An interstitial Ag atom (Ag_{i}) in zinc blende GaAs (lowest-energy structure on the migration pathway) was studied in DFT-HSE06 (remark: a rival form or path lies close; the same calculation in r2SCAN missed its lab check), where its relaxation volume (charge +1, Fermi level at the valence band top) equals 17.7 Å³ and its relaxation volume (charge +1, Fermi level at the conduction band bottom) equals 36.5 Å³.

The band of the bend of CH bonded to two C and Ru (the 3rd highest in wavenumber of 3 such; 5 modes per cell) at the reacting site before the step O-H* + O-Ru(EtCp)* → (O)2Ru* + EtCpH (earlier: Ru(EtCp)(dmpd) binds at O-H and loses dmpd as Hdmpd; dmpd = 2,4-dimethylpentadienyl) on amorphous SiO2 with 4.1 OH per nm² (1.5 nm² cell) was studied in r²SCAN+rVV10 (remark: such values missed their lab check in r2SCAN+rVV10; one small patch, and a learned potential made the glass), where its harmonic wavenumber (intensity-weighted mean) equals 864 cm-1 and its harmonic wavenumber with D in place of H equals 683 cm-1.

An O atom (bonded to 1 In, 1 Ga and 1 Zn; 4.00 Å from the defect) at interstitial H (charge -1; as H on metal; nearest metals In at 1.8 Å, Zn at 2.0 Å, Ga at 2.7 Å, In at 2.8 Å and Zn at 2.9 Å) in amorphous oxide with a metal composition of In:Ga:Zn = 3:1:2 was studied in HSE06 on r²SCAN geometries (remark: such values missed their lab check; a learned potential made the glass; usually not the lowest form at this charge; includes a lasting rearrangement of the glass), where its quadrupole coupling C_Q of ¹⁷O equals 4.28 MHz.

Within ωB97M-V//r²SCAN+rVV10, the etch reaction LiF(s) + CH3SH(g) → Li(SCH3)(g) + HF(g) of solid LiF [Fm-3m] (remark: only r2SCAN+rVV10 has a lab check's verdict) is found to have an overall reaction energy per atom removed of 3.73 eV.

the aqueous conversion of [TeO(C2H5NO2)(OH)2] (seesaw, singlet, ligand bound by 1 carboxyl O, protonated at amine N) to [Te(C2H5NO2)(OH)4] (square pyramidal, singlet, ligand bound by 1 carboxyl O, protonated at amine N) (balanced by liquid water; ligand, in any protonation state: glycinate) was studied in r²SCAN-D4/SMD//B3LYP-D4 with no outer waters (remark: not checked against measurements), where its standard Gibbs energy change at 25 °C equals 23.4 kJ/mol.

Within HSE06 ΔSCF on r²SCAN+rVV10 geometries, a C atom (bonded to 2 O, and to O and Zr of the surface) of intact adsorbed CO2 on pristine (-111) facet of m-ZrO2 (at a coverage of 0.75/nm²) (remark: not checked against measurements; less sure, as electrons probably drifted into a level that the hole pulls down) is found to have a core-level C 1s binding-energy shift (relative to C bonded to 2 O in gaseous CO2) of -3.05 eV.

the SiH3SiH2SiH2 adsorbate on the CoSi(100) slab with mixed Co–Si termination and a pre-existing adlayer of 4.3 PF3 units per nm² (slab area 1.17 × 10⁻¹⁴ cm² per cell) was studied in optB88-vdW//rev-vdW-DF2 (remark: the same calculation in rev-vdW-DF2 missed its lab check on clean surfaces; an adsorbed state may be short-lived), where its formation energy (against SiH4(g) and H2(g)) equals -0.85 eV.

An O atom (bonded to 1 Ga and 2 Zn; to 1 Ga and 3 Zn without the defect; 3.87 Å from the defect) at interstitial H (charge -1; as a hydroxyl; nearest metals Zn at 2.3 Å, Zn at 2.5 Å, Zn at 2.8 Å, Zn at 3.0 Å and Zn at 3.4 Å) in amorphous oxide of Ga and Zn in the atomic ratio 1:5 was studied in HSE06 on r²SCAN geometries (remark: such values missed their lab check; a learned potential made the glass; metals trap two of the electrons, and in HSE06 such forms are almost never as stable as charge +1; includes a lasting rearrangement of the glass), where its quadrupole coupling C_Q of ¹⁷O equals 5.03 MHz.

Within DFT-HSE06, the complex formed by a Si substitutional on Al and a Ca substitutional on Al (SiAl–CaAl) in wurtzite AlN [P6_3mc] (charge +1, spin 1/2, about C1 symmetry, nucleus: Si with 4 N at 1.72 to 1.79 Å, part of the defect, 5.26 Å from the atom with the most spin) (remark: the isotropic part lacks core polarization) is found to have a principal ²⁹Si hyperfine value (smallest in size) of 0.11 MHz, a principal ²⁹Si hyperfine value (middle in size) of 0.13 MHz and a principal ²⁹Si hyperfine value (largest in size) of -0.21 MHz.

Within r²SCAN molecular dynamics, the recoil ejection of N from the surface of N-modified Cu(110) (8.4 N nm⁻² added to the bare surface) (outward normal impulse on an outermost nitrogen atom bound to the surface via 4 copper neighbors, 0.72 nm² simulation cell at 0 K) (remark: not checked against measurements) is found to have an outward kinetic energy left to the N once it has escaped (estimated after a recoil of 6.308 eV) of 0.44 eV and an outward kinetic energy left to the N once it has escaped (estimated after a recoil of 7.952 eV) of 2.27 eV.

Within DFT (LDA), ZrO2 (polar orthorhombic, No. 29) doped with Y and Mo on 6.25% and 3.12% of the cation sites respectively (fully relaxed, one Zr29Y2MoO64 SQS, uniform switching through the tetragonal P4_2/nmc structure) (remark: not checked against measurements) is found to have an energy of the reversed state relative to the start, with the dopants left in place of -5.6 meV per formula unit and a spontaneous polarization (half the charge switched along c) of 55.5 μC/cm².

Within DFT-r2SCAN, Br impurity at the Σ9 (114)[1-10] symmetric tilt grain boundary in body-centered cubic Mo (Mo substitutional site, 1.6 Å off the boundary plane, 1 solute/0.84 nm²) (remark: this method missed its lab check) is found to have a segregation energy from a substitutional site in bulk Mo (negative if bound) of -1.69 eV.

Within detailed balance with unit sticking on rev-vdW-DF2, the CH3OH adsorbate on the Si/Ti-terminated Ti5Si3(0001) facet (remark: this method missed its lab check on binding energies; the program warned about an electronic state) is found to have a log10 of the desorption rate constant in s⁻¹ (200 °C) of 5.4, a log10 of the desorption rate constant in s⁻¹ (300 °C) of 7.2 and a log10 of the desorption rate constant in s⁻¹ (400 °C) of 8.4.

A Cd substitutional on Mg (CdMg) in orthorhombic ZnMgO2 [Pmc2_1] (chemically ordered alloy) was studied in DD-RSH-CAM (remark: this charge state isn't settled), where its distance from the Cd atom to its nearest neighbour, O (charge +2) equals 2.04 Å and its displacement of the Cd atom from the lattice site (charge +2) equals 0.50 Å.

An O atom (bonded to 2 In and 2 Zn; 1.99 Å from the defect) at interstitial H (charge -1; as a hydroxyl; nearest metals Zn at 2.5 Å, Zn at 2.6 Å, Zn at 2.6 Å, In at 2.7 Å and In at 2.7 Å) in amorphous In-Zn oxide (In:Zn = 1:2) was studied in HSE06 on r²SCAN geometries (remark: such values missed their lab check; a learned potential made the glass; it may ionize in a larger cell; metals trap two of the electrons, and in HSE06 such forms are almost never as stable as charge +1; includes a lasting rearrangement of the glass), where its quadrupole coupling C_Q of ¹⁷O equals 2.77 MHz.

An In atom (bonded to 4 O at 2.12 to 2.16 Å and 1 S at 2.48 Å; bonded to the added S; 0.8 Å into the amorphous InGaZnO4 from the interface) at an O vacancy with added S (charge 0; 1.5 Å into the amorphous InGaZnO4 from the interface) in a stack of amorphous SiO2 on amorphous InGaZnO4 was studied in PBEsol ΔSCF on HSE06 geometries (remark: atoms' shifts narrowly missed their lab check; one small model of the interface), where its core-level In 3d binding-energy shift (relative to the mean line inside the amorphous InGaZnO4 without the defect) equals 0.93 eV, its initial-state part of the In 3d shift (relative to the mean line inside the amorphous InGaZnO4 without the defect) equals 0.95 eV and its final-state (screening) part of the In 3d shift (relative to the mean line inside the amorphous InGaZnO4 without the defect) equals -0.02 eV.

Within PBEsol on r²SCAN+rVV10 geometries, a shorted capacitor of polar (Pca21) HfO2 (001) between Ti-ended TiN(111) electrodes (8 cation planes thick, rock-salt TiN strained to fit the film, abrupt single-domain model, polarization counted from cubic fluorite, with 1/2 O removed for each outermost cation at its top interface, at the bottom electrode) (remark: the same calculation in r2SCAN+rVV10 missed its lab check; electrons in the film probably pin an interface's barrier; includes any change in the interface's bonding) is found to have a change in the electron barrier on polarization switching (pointing away from the electrode minus toward it) of -0.25 eV.

Within DFT-HSE06, an interstitial Ar atom (Ar_{i}) in C-type La2O3 (remark: the guest may have taken a host atom's site) is found to have a distance from the Ar atom to its nearest neighbour, O (charge +2) of 2.73 Å.

An O atom (bonded to 1 In and 2 Ga at 1.79 to 2.08 Å) in amorphous oxide of In and Ga in the atomic ratio 1:2 (quenched sample no. 7, free of defects) was studied in DFT-r2SCAN (remark: such values missed their lab check; a learned potential made the glass), where its quadrupole coupling C_Q of ¹⁷O equals 5.42 MHz and its field-gradient asymmetry η equals 0.45.

a-In-Ga-O (In:Ga = 1:1) containing an F_i defect (site where it relaxes to a fluoride ion in the -1 charge state, F coordinated to two Ga (2.00, 2.13 Å) and one In (2.31 Å), Fermi level at the CBM, referenced to ½F2) was studied in HSE06 (relaxed in HSE06) (remark: a learned potential made the glass; not checked against measurements; one site in one model; includes a lasting rearrangement of the glass), where its formation energy (charge -1) equals -3.11 eV.

the gas-phase dissociative ionization e⁻ + Y(NMe2)2(OH) → Y(NMe2)2 + OH⁺ + 2 e⁻ was studied in CCSD(T)//ωB97X-D3(BJ) (remark: not checked against measurements), where its thermochemical threshold energy at 0 K equals 18.33 eV.

a single Au adatom on monolayer h-BN under 1.5% of biaxial tension was studied in DFT-PBEsol (remark: the same calculation in r2SCAN+rVV10 missed its lab check on barriers), where its hopping diffusion barrier in the easiest direction equals 0.049 eV.

Within LC-ωPBE-D3(BJ)/SMD//B3LYP-D4, the aqueous cleavage of the Hf-O bond of Hf(OH)3-OHf(OH)3 (a cluster model of HfO2) by acid hydrolysis with H3O⁺ (4 further explicit waters, etchant at 1 mol/L, hydrolysis) (remark: this method missed its lab check; the metal has fewer neighbors than in many solids, so may react far more easily than its film; the metal may hold too few waters; ωB97M-V's barriers on metals are below measured ones; forms with a further bridge, which can be much lower, were left out) is found to have a Gibbs energy barrier at 25 °C (largest rise from the reactants or any minimum reached first) of 59.5 kJ/mol and a log10 of the Eyring rate per bond in s⁻¹ (25 °C, 1 mol/L of etchant) of 2.4.

Within DFT-r2SCAN, the complex formed by a substitutional S impurity and a substitutional B impurity (SGe–BGe) in alpha-Ge (at the measured lattice, charge +1, C3v symmetry, atom: the defect's B, with 3 Ge as neighbours) is found to have an on-site force constant (stiffest axis, with all other atoms held) of 14.1 eV/Å², an on-site force constant (middle axis, with all other atoms held) of 14.1 eV/Å² and an on-site force constant (softest axis, with all other atoms held) of 3.83 eV/Å².

the rupture of the Si–N linkage upon OH⁻ attack on Si(NH2)3–NH2 (a molecular model of silicon nitride) in aqueous media (associative attack at 1 molar etchant, with 6 more water molecules included explicitly) was studied in LC-ωPBE-D3(BJ)/SMD//B3LYP-D4 (remark: this method missed its lab check; the change with temperature is unreliable; ωB97M-V's Si-N barriers are far below those from measured etch rates), where its log10 of the Eyring rate per bond in s⁻¹ (80 °C, 1 mol/L of etchant) equals 3.7.

An O atom (bonded to 4 In; 3.58 Å from the defect) at interstitial H (charge +1; as a hydroxyl; nearest metals Zn at 2.5 Å, Zn at 2.5 Å, In at 2.7 Å, In at 2.7 Å and In at 2.8 Å) in amorphous oxide of In and Zn in the atomic ratio 5:1 was studied in DFT-r2SCAN (remark: not checked against measurements; a learned potential made the glass; without the cell's charged background, about 0.2 eV higher per unit of positive charge; with the core hole its sign may differ), where its initial-state O 1s binding-energy shift (relative to its element's mean in the defect-free film) equals 0.20 eV and its initial-state O 1s binding-energy shift (relative to the same atom without the defect) equals -0.09 eV.

the reaction HfCp2(NH)Cl2* → HfCp2(NH)Cl* + Cl* on Hf/N-terminated HfN(100) was studied in RPBE//rev-vdW-DF2 (remark: this method puts whole depositions too far uphill), where its reaction energy (each species adsorbed separately) equals -0.46 eV.

Within r²SCAN ΔSCF on r²SCAN+rVV10 geometries, a Cl atom (bonded to Ta) of intact adsorbed TaCl5 on bare Ir(111) slab (at a coverage of 0.98/nm²) (remark: not checked against measurements; a charge-transfer final state, so the main line may lie higher) is found to have a core-level Cl 2p3/2 binding-energy shift (relative to Cl bonded to Ta in gaseous TaCl5, a mean over 5 such atoms, after adding the adsorbate-free surface's work function) of -2.51 eV and a final-state (screening) part of the Cl 2p3/2 shift (relative to Cl bonded to Ta in gaseous TaCl5, a mean over 5 such atoms, after adding the adsorbate-free surface's work function) of -1.97 eV.

Within HISS, a B substitutional on Be (BBe) in wurtzite BeO [P6_3mc] (overall spin moment 0 μB when the defect charge is +1, 1 μB when it is 0) (remark: one charge is never the lowest (negative U); one vibration describes it poorly; from an extrapolated curve; such values missed their lab check) is found to have a Huang Rhys factor (charge 0, from the geometry of charge +1) of 50.

the aqueous cleavage of the Si-Si bond of Si(SiH3)F2-SiH3 (a cluster model of silicon) by water (4 further explicit waters, in pure water, associative path) was studied in PBE0-D3(BJ)/SMD//B3LYP-D4 (remark: this method missed its lab check), where its Gibbs energy of the reactant complex relative to the separated reactants (25 °C) equals 27.5 kJ/mol, its Gibbs energy of the first transition state relative to the separated reactants (Si-O forms and H transfer, 25 °C) equals 39.0 kJ/mol, its Gibbs energy of the intermediate relative to the separated reactants (adduct, 25 °C) equals 26.2 kJ/mol, its Gibbs energy of the second transition state relative to the separated reactants (Si-Si breaks and H transfer, 25 °C) equals 73.5 kJ/mol and its Gibbs energy of the product complex relative to the separated reactants (25 °C) equals -85.6 kJ/mol.

Within HSE06 ΔSCF on r²SCAN+rVV10 geometries, a surface Si atom (bonded to 3 N, and to F of the adsorbate; 0.2 Å below the adsorbate-free surface's top heavy atom) beside the adsorbed product of the step WF5* → WF4* + F* (earlier: WF6 dissociates at its bond to F) on bare β-Si3N4(0001) (coverage 0.67 per nm²) (remark: its lab check passed, but had no case like this; the surface is metastable, as it has a lower form; the product may have lower forms) is found to have a core-level Si 2p3/2 binding energy (from the vacuum level of the adsorbate-free surface, calibrated to one measured line) of 106.65 eV and a core-level Si 2p3/2 binding-energy shift (relative to the substrate's own line) of -0.16 eV.

Within DFT-HSE06, a missing C atom near the Al2O3/4H-SiC(0001) interface (1.4 Å deep in 4H-SiC from interface 1, Al2O3 on the (0001) Si face, 4-fold Si-coordinated site) (remark: one site in one model; this method missed its lab check) is found to have an effective correlation energy U (charge -1) of -0.40 eV.